Computed values

When the reaction [C6H6N]* + Hf(MeCp)2Me2 → Me* + [C6H6N]Hf(MeCp)2Me (Hf(MeCp)2Me2 = dimethylbis(methylcyclopentadienyl)hafnium) at a full inhibitor layer of aniline (bound by aniline + OH* → C6H6N* + H2O; 4.2 per nm²) on amorphous HfO₂ film surface with an areal OH density of 6.7/nm² (1.19 nm² supercell, gas pressure 10 Pa) is calculated with transition-state theory on rev-vdW-DF2//r2SCAN+rVV10 (remark: not checked against measurements; a higher saddle may lie on the way; crowded by its periodic images; from a constrained structure, not a true saddle; one patch of a glass that a learned potential made; with estimated vibrations), the kB T² d ln k/dT for the reaction from the adsorbed state at 250 °C is 2.35 eV and the log10 k_fwd (k_fwd in s⁻¹, adsorbed reactant) at 250 °C is -11.3. When the reaction [C4H10O3P]H* + Ru(EtCp)2 → [C4H10O3P]Ru(EtCp)* + EtCpH (Ru(EtCp)2 = bis(ethylcyclopentadienyl)ruthenium) at a full inhibitor layer of butylphosphonic acid (bound by BuPO3H2 + OH* → PC4H10O3* + H2O; 4.5 per nm²), less one molecule per cell, on hydroxylated m-ZrO₂(1̄11) surface (4.5 bridging OH/nm²) (1.33 nm² supercell, gas pressure 10 Pa) is calculated with transition-state theory on rev-vdW-DF2//r2SCAN+rVV10 (remark: not checked against measurements; from a constrained structure, not a true saddle; the reference layer relaxed to a lower form; with estimated vibrations), the kB T² d ln k/dT for the reaction from the adsorbed state at 250 °C is 2.82 eV, the log10 k_fwd (k_fwd in s⁻¹, adsorbed reactant) at 250 °C is -14.7, the log10 of the reverse rate constant in s⁻¹ at 250 °C is 2.9 and the log10 of the probability of reaction per gas-surface collision at 250 °C is -25.4. We ran transition-state theory on r2SCAN+rVV10 on the reaction Ru(EtCp)2 → C14H17Ru* + H* (by C-H scission; Ru(EtCp)2 = bis(ethylcyclopentadienyl)ruthenium) at a full inhibitor layer of acetylacetone (enol) (bound by Hacac → C5H7O2* + ½ H2; 3.3 per nm²) on bare Mo(110) (1.54 nm² cell, gas at 10 Pa) (remark: not checked against measurements; with estimated vibrations) and found that its kB T² d ln k/dT for the reaction from the adsorbed state at 250 °C is 2.33 eV, its lg(A/s⁻¹) for the forward reaction of the adsorbed reactant, T = 250 °C is 12.9, its log10 k_fwd (k_fwd in s⁻¹, adsorbed reactant) at 250 °C is -9.5, its log10 of the reverse rate constant in s⁻¹ at 250 °C is 4.6 and its log10 of the probability of reaction per gas-surface collision at 250 °C is -22.3. When the reaction AlCl3 → AlCl2* + Cl* at a full inhibitor layer of aniline (bound by aniline → C6H6N* + ½ H2; 2.0 per nm²) on clean (110) surface of tungsten (1.48 nm² supercell, gas pressure 10 Pa) is calculated with transition-state theory on optB88-vdW//r2SCAN+rVV10 (remark: not checked against measurements; with estimated vibrations), the kB T² d ln k/dT for the reaction from the adsorbed state at 250 °C is 0.26 eV, the log10 k_fwd (k_fwd in s⁻¹, adsorbed reactant) at 250 °C is 10.5, the log10 of the reverse rate constant in s⁻¹ at 250 °C is 9.5 and the log10(forward TOF / s⁻¹) at 250 °C, without the back reaction is 4.3. When the reaction O-H* + MoO2Cl2 → O-MoO2Cl* + HCl at a full inhibitor layer of pivalic acid (bound by tBuCOOH + OH* → C5H9O2* + H2O; 2.8 per nm²), less one molecule per cell, on amorphous SiO₂ film surface with an areal OH density of 4.1/nm² (1.45 nm² supercell, gas pressure 10 Pa) is calculated with transition-state theory on ωB97M-V//r2SCAN+rVV10 (remark: not checked against measurements; one patch of a glass that a learned potential made; the slab has a lower form; with estimated vibrations), the kB T² d ln k/dT for the reaction from the adsorbed state at 400 °C is 0.76 eV, the log10 k_fwd (k_fwd in s⁻¹, adsorbed reactant) at 400 °C is 7.6, the log10 of the reverse rate constant in s⁻¹ at 400 °C is 10.2 and the log10 of the probability of reaction per gas-surface collision at 400 °C is -5.4. We ran transition-state theory on rev-vdW-DF2//r2SCAN+rVV10 on the reaction RuCp2 → C10H9Ru* + H* (by C-H scission; RuCp2 = bis(cyclopentadienyl)ruthenium) at a full inhibitor layer of butylphosphonic acid (bound by BuPO3H2 → PC4H10O3* + ½ H2; 5.7 per nm²), less one molecule per cell, on clean (0001) surface of ruthenium (1.57 nm² supercell, gas pressure 10 Pa) (remark: not checked against measurements; an unconfirmed saddle; the reference layer relaxed to a lower form; the top may be a constrained point on the way into the layer; with estimated vibrations) and found that its kB T² d ln k/dT for the reaction from the adsorbed state at 250 °C is 1.86 eV, its log10 k_fwd (k_fwd in s⁻¹, adsorbed reactant) at 250 °C is -5.8, its log10 of the reverse rate constant in s⁻¹ at 250 °C is 10.5 and its log10 of the probability of reaction per gas-surface collision at 250 °C is -19.0. When the reaction BuNH2 → C4H10N* + H* (by C-H scission, on the surface's metal atoms; BuNH2 = butylamine) on clean TiN(100) (1.16 nm² supercell, gas pressure 10 Pa) is calculated with transition-state theory on rev-vdW-DF2//r2SCAN+rVV10 (remark: this method missed its lab check on sticking probabilities), the kB T² d ln k/dT for the reaction from the adsorbed state at 250 °C is 1.61 eV, the log10 k_fwd (k_fwd in s⁻¹, adsorbed reactant) at 250 °C is -3.2, the log10 of the reverse rate constant in s⁻¹ at 250 °C is 4.5 and the log10 of the probability of reaction per gas-surface collision at 250 °C is -10.7. We ran transition-state theory on optB88-vdW//r2SCAN+rVV10 on the reaction PhNMe2 → C8H10N* + H* (by C-H scission; PhNMe2 = N,N-dimethylaniline) on clean (111) surface of copper (0.88 nm² supercell, gas pressure 10 Pa) (remark: r2SCAN+rVV10 missed its lab check on sticking probabilities) and found that its kB T² d ln k/dT for the reaction from the adsorbed state at 250 °C is 1.02 eV, its log10 k_fwd (k_fwd in s⁻¹, adsorbed reactant) at 250 °C is 2.7, its log10 of the reverse rate constant in s⁻¹ at 250 °C is 8.6 and its log10 of the probability of reaction per gas-surface collision at 250 °C is -4.9. When the reaction [C8H17S]* + Mo(CO)6 → [C8H17S]Mo(CO)5* + CO at a full inhibitor layer of 1-octanethiol (bound by OctSH + OH* → C8H17S* + H2O; 4.5 per nm²), less one molecule per cell, on amorphous Al₂O₃ film surface with an areal OH density of 7.2/nm² (1.11 nm² supercell, gas pressure 10 Pa) is calculated with transition-state theory on optB88-vdW//r2SCAN+rVV10 (remark: not checked against measurements; an unconfirmed saddle; one patch of a glass that a learned potential made; the slab has a lower form; with estimated vibrations), the kB T² d ln k/dT for the reaction from the adsorbed state at 250 °C is 2.54 eV, the log10 k_fwd (k_fwd in s⁻¹, adsorbed reactant) at 250 °C is -12.2, the log10 of the reverse rate constant in s⁻¹ at 250 °C is 0.6 and the log10 of the probability of reaction per gas-surface collision at 250 °C is -23.9. We ran transition-state theory on HSE06-D3(BJ)//r2SCAN+rVV10 on the reaction O-H* + MoO2Cl2 → O-MoO2Cl* + HCl at a full inhibitor layer of bis(dimethylamino)dimethylsilane (bound by SiMe2(NMe2)2 + H* → SiC4H12N* + C2H7N; 2.0 per nm²), less one molecule per cell, on (0001) surface of β-Si₃N₄ with 6.0 OH and 6.0 NH groups per square nanometre (1.50 nm² supercell, gas pressure 10 Pa) (remark: not checked against measurements; the slab has a lower form; with estimated vibrations) and found that its kB T² d ln k/dT for the reaction from the adsorbed state at 400 °C is 1.03 eV, its log10 k_fwd (k_fwd in s⁻¹, adsorbed reactant) at 400 °C is 5.5, its log10 of the reverse rate constant in s⁻¹ at 400 °C is 7.1, its Arrhenius activation energy of the gaseous product's desorption step, 400 °C is 0.50 eV, its log10 of the rate coefficient for desorption of the gaseous product in s⁻¹ at 400 °C is 11.1 and its log10 of the probability of reaction per gas-surface collision at 400 °C is -3.8.